Computed values

compound	symmetry	case	method	lowest zone-center optical phonon frequency (negative if imaginary) [cm⁻¹]
Ti3InN	Pm-3m	+2% biaxial strain in the (001) plane	DFT (PBEsol)	162.3